Zr3ScSb2 in P-4m2, #115 | r2SCAN | V/N 22.5 Å³/atom
In3Al2P3As2 in Imm2 | N12 | V/N 23.8 Å³/atom
W3VN4 in Pm, #6 | r²SCAN+SOC | V/N 11.5 Å³/atom
ordered Hg0.25Zn0.75S0.25Te0.75 in R3m, #160 | PBEsol | V/N 27.2 Å³/atom
TeBr3 in Cm, #8 | PET-MAD-S 1.6+D3(BJ) (machine-learned potential) | V/N 33.7 Å³/atom
Li2PdF3Cl in Amm2, #38 | HSE06 | V/N 14.3 Å³/atom
ZrSc7Sn4 in I-42m, #121 | PET-OMat-S (machine-learned potential) | V/N 24.0 Å³/atom
CsRb2Na3Bi2 in R-3m | HSE06 | V/N 45.7 Å³/atom